SnOSe in P213, cubic by DFT (PBEsol) (remark: without LO-TO splitting) → highest Γ-point phonon frequency 453 cm⁻¹
In in I-43d, cubic, biaxially strained by -3% in the (001) plane by PET-OMAD-S (machine-learned potential) → strain energy E_s 6.499 meV atom⁻¹, mean biaxial stress (tension positive) -1.247 GPa